Simulation summary

At the DFT (LDA) level, C20H10N2 in P-1 (at 3 GPa) shows an orientationally averaged effective hole mass (harmonic average) of 2.340 m_0.